DFT results

r2SCAN with HSE06 band edges gives the point defect Ru_Zn in ordered ZnSe0.25S0.75 (P-43m) (chemically ordered alloy, elemental reservoirs (Δμi = 0 for all species)) (remark: not checked against measurements) a formation energy with Fermi level in mid gap of 3.36 eV and a most stable charge with Fermi level in mid gap of 0.00 e.
rev-vdW-DF2 with HSE06 band edges gives the point defect Be_Al in ordered In0.25Al0.75As (P-43m) (chemically ordered alloy, elemental reservoirs (Δμi = 0 for all species)) (remark: not checked against measurements) a formation energy with Fermi level in mid gap of 0.61 eV and a most stable charge with Fermi level in mid gap of -1 e.
r2SCAN with HSE06 band edges gives the point defect Ce_Ga in ordered Ga0.75Al0.25P (P-43m) (chemically ordered alloy, elemental reservoirs (Δμi = 0 for all species)) (remark: not checked against measurements) a formation energy with Fermi level in mid gap of 0.52 eV and a most stable charge with Fermi level in mid gap of 0.00 e.
rev-vdW-DF2 with HSE06 band edges predicts that the point defect Cd_Zr in ordered Hf0.5Zr0.5O2 (P-1) (chemically ordered alloy, elemental reservoirs (Δμi = 0 for all species)) (remark: not checked against measurements) has a formation energy with Fermi level in mid gap of 7.94 eV and a most stable charge with Fermi level in mid gap of -2 e.